DFT results

Formula & Symmetry & Theory & Total magnetic moment per atom [Bohr magnetons per atom] \\
\hline
ScVRh2Sb2 & Pmn2_1, #31 & r²SCAN & 0.00 \\
VMnGa2 & P4/mmm, #123 & r²SCAN & 0.00 \\
Ba5InGe2 & I4/mcm, #140 & r²SCAN & 0.10 \\
PdGeF6 & R-3, #148 & r²SCAN & 0.00 \\